ScTi3O4 (Cmmm) | GGA-PBEsol | near-Fermi-level density of states (DOS, window half-width ≈ 0.2 eV): 0.528 states/eV per atom
Li-Ti-Pt compound LiTiPt2 (No. 225) | PET-OMAD-S (machine-learned potential) | E_f: -0.81 eV atom⁻¹
K-Eu-Pd-Ag compound KEuPd5Ag5 (No. 35) | revPBE+U | cell volume per atom: 21.2 Å³/atom
double perovskite Ba2YNbO6 | LAK (remark: doubtful) | effective mass of electrons: 0.77 m_0